ZnInGaO4 (R3m), interstitial F, ordered model, charge -1 / DFT-r2SCAN / F self-force constant along the softest principal axis 4.6 eV/Å² / intermediate principal value of the onsite force-constant tensor Φ_ii of the fluorine atom 21.5 eV/Å² / F self-force constant along the stiffest principal axis 21.5 eV/Å²